DFT results

- α-cristobalite SiO2(101) with 4.9 single silanols per nm², C atom (in a molecule with no bond to the surface; bonded to O and 2 C; one of 2 alike) of intact adsorbed hexafluoroacetylacetone (enol), coverage 0.61 per nm²: r²SCAN ΔSCF on r²SCAN+rVV10 geometries (remark: its lab check passed, but had no case like this; less sure, as electrons probably drifted into a level that the hole pulls down) binding energy Eb of the carbon 1s level with respect to the vacuum level of the surface without adsorbates (calibrated to one measured line) 294.21 eV